Simulation summary

amorphous form of InGaZnO4, H atom (neighbours Zn at 1.66 Å (which has 4 O); nearest O at 1.96 and 2.36 Å) with the most spin in its sphere at interstitial H (charge 0; as H on metal; nearest metals Zn at 1.7 Å, Ga at 2.4 Å, In at 2.7 Å, Zn at 2.8 Å and Ga at 2.9 Å)
functional: HSE06 on r²SCAN geometries
remark: a learned potential made the glass; the structure isn't a minimum in HSE06; this form is never the stable one in HSE06
isotropic ¹H hyperfine coupling: 883 MHz
principal ¹H hyperfine value (smallest in size): 881 MHz
principal ¹H hyperfine value (middle in size): 882 MHz
principal ¹H hyperfine value (largest in size): 886 MHz